## LuWN3 (C2/c)
HSE06 hybrid DFT results
calculated energy band gap: 3.18 eV